First-principles data

BaGeAs (P-6m2) by optB88-vdW (remark: doubtful: it includes the strain energy of another functional's geometry) => formation energy -0.70 eV per atom
Zn3BeTe2S2 (Cmm2) by r²SCAN => formation energy -0.72 eV per atom